DFT results

Within LAK, a neutral missing Cd atom in a sheet of cadmium difluoride (36-atom cell, F-rich growth conditions) (remark: doubtful: it includes the strain energy of another functional's geometry) is found to have a ΔE$_{f}$ of 2.0 eV.

A neutral missing Sn atom (site 1 of 2) in monoclinic GeN$_{4}$SiSn (Pm) (28-atom simulation cell, with respect to the elemental phases) was studied in r²SCAN (remark: doubtful: it includes the strain energy of another functional's geometry), where its ΔE$_{f}$ equals 7.1 eV.

Within PET-OMat-S (machine-learned potential), a neutral missing W atom in 2H-tungsten(IV) selenide (24-atom cell, Se-rich growth conditions) (remark: doubtful: it includes the strain energy of another functional's geometry) is found to have a ΔE$_{f}$ of 2.6 eV.

A neutral Ti vacancy (3-fold site) in Ti8C5 (R-3m) (26-atom cell, Ti-rich) was studied in r2SCAN+D3(BJ), where its ΔE$_{f}$ equals 4.9 eV.

Within PET-MAD-S 1.6 (machine-learned potential), a neutral Se-on-S antisite in SnGeSSe (R3m) (28-atom cell, from the pure elements) is found to have a ΔE$_{f}$ of 0.1 eV.

Within PBE+D3, neutral Na on the Ag site (site 1 of 2) in tetragonal Ag$_{3}$Na$_{5}$O$_{4}$ (I4/mmm) (24-atom simulation cell, with respect to the elemental phases) (remark: doubtful: it includes the strain energy of another functional's geometry) is found to have a ΔE$_{f}$ of -1.5 eV.

Within PBE+D3, a neutral missing Cu atom in a sheet of Al$_{2}$CuS$_{4}$ (28-atom simulation cell, with respect to the elemental phases) (remark: doubtful: it includes the strain energy of another functional's geometry) is found to have a ΔE$_{f}$ of 0.0 eV.

Within WC, a neutral N vacancy (next to 1 Al, 3 In and 2 Sc) in Sc2In3AlN6 (Pm) (24-atom cell, from the pure elements) (remark: doubtful: it includes the strain energy of another functional's geometry) is found to have a ΔE$_{f}$ of 3.0 eV.

Within DFT-LDA, a neutral Pd-on-Ti antisite in TiPtPd2Si4 (Pm) (32-atom cell, from the pure elements) is found to have a ΔE$_{f}$ of 1.2 eV.

A neutral missing Si atom (next to 3 Ge, 3 Mo, 2 Si and 2 W) in orthorhombic Ge$_{2}$MoSi$_{2}$W (Amm2) (36-atom simulation cell, with respect to the elemental phases) was studied in r2SCAN+SOC (remark: doubtful: it includes the strain energy of another functional's geometry), where its ΔE$_{f}$ equals 2.3 eV.

Neutral P on the As site in orthorhombic ordered TaAs$_{0.5}$P$_{0.5}$ (Imm2) (36-atom simulation cell, with respect to the elemental phases) was studied in MACE-MPA-0 (machine-learned potential), where its ΔE$_{f}$ equals -0.7 eV.

Within r²SCAN, a neutral O vacancy in stishovite (SiO2) (P42/mnm) (24-atom cell, Si-rich) (remark: doubtful: it includes the strain energy of another functional's geometry) is found to have a ΔE$_{f}$ of 2.6 eV.

A neutral missing Te atom (site 1 of 4) in orthorhombic GeTe$_{4}$Zr (Cmc2$_{1}$) (36-atom simulation cell, with respect to the elemental phases) was studied in GGA-PBEsol (remark: doubtful: it includes the strain energy of another functional's geometry), where its ΔE$_{f}$ equals 0.7 eV.

A neutral missing Ta atom in monoclinic tantalum(V) oxide (C2/m) (28-atom cell, O-rich growth conditions) was studied in GGA-PBEsol (remark: doubtful: it includes the strain energy of another functional's geometry), where its ΔE$_{f}$ equals 8.2 eV.

Within GGA-PBE, a neutral S-on-Ge antisite (next to 2 S and 4 Se) in a sheet of Ge2TeSSe2 (36-atom cell, from the pure elements) is found to have a ΔE$_{f}$ of 1.7 eV.

A neutral missing Al atom (site 1 of 4) in monoclinic Al$_{2}$AsIn$_{2}$Sb$_{3}$ (Pm) (32-atom simulation cell, with respect to the elemental phases) was studied in GGA-PBEsol (remark: doubtful: it includes the strain energy of another functional's geometry), where its ΔE$_{f}$ equals 1.8 eV.

Within MACE-MPA-0 (machine-learned potential), a neutral missing Nb atom in tetragonal BaNb$_{2}$O$_{6}$Sr (P4/mmm) (30-atom simulation cell, with respect to the elemental phases) is found to have a ΔE$_{f}$ of 1.7 eV.

Within SevenNet-l3i5 (machine-learned potential), neutral Ge on the Ni site (next to 4 Ge, 4 Pt and 2 Si) in monoclinic Ge$_{3}$Ni$_{2}$Pt$_{2}$Si (Pm) (32-atom simulation cell, with respect to the elemental phases) is found to have a ΔE$_{f}$ of 1.6 eV.

Within MACE-MPA-0 (machine-learned potential), a neutral As vacancy in Al3PAs2 (Imm2) (30-atom cell, from the pure elements) is found to have a ΔE$_{f}$ of 3.4 eV.

Within GGA-PBE, a neutral Hf-on-Ti antisite in TiHfCN (R3m) (28-atom cell, from the pure elements) is found to have a ΔE$_{f}$ of -0.1 eV.

Within GGA-PBEsol, neutral Cs on the K site (next to 2 Br and 4 I) in tetragonal Br$_{2}$CsI$_{2}$K$_{2}$Rb (I-4m2) (32-atom simulation cell, with respect to the elemental phases) is found to have a ΔE$_{f}$ of -0.2 eV.

Within GGA-PBEsol, a neutral missing Ge atom (site 2 of 4) in trigonal ordered Si$_{0.5}$Ge$_{0.5}$ (P3m1) (32-atom cell, Ge-rich growth conditions) is found to have a ΔE$_{f}$ of 3.0 eV.

A neutral missing O atom (next to 1 Ga and 3 In) in rhombohedral indium gallium zinc oxide (R3m) (28-atom simulation cell, with respect to the elemental phases) was studied in WC (remark: doubtful: it includes the strain energy of another functional's geometry), where its ΔE$_{f}$ equals 4.4 eV.

A neutral missing Nb atom in hexagonal niobium diboride (24-atom cell, Nb-rich growth conditions) was studied in PET-OMAD-S (machine-learned potential), where its ΔE$_{f}$ equals 2.6 eV.